Simulation summary

With r2SCAN, we obtain for wurtzite zinc sulfide (starting from the wurtzite structure) (remark: doubtful: it includes the strain energy of another functional's geometry) a relative energy E_rel vs. the P63mc (form 1) polymorph of 1.67 meV atom⁻¹.
With PBEsol, we obtain for L11 NiCu in R-3m an E_f of 0.0 eV/atom.